Computed values

Compound	Space group	Functional	Formation energy from the elements [eV/atom]
V6Al2C	Immm	DFT (r2SCAN)	-0.3
LaPdAu11	C2/m	DFT (r2SCAN)	-0.3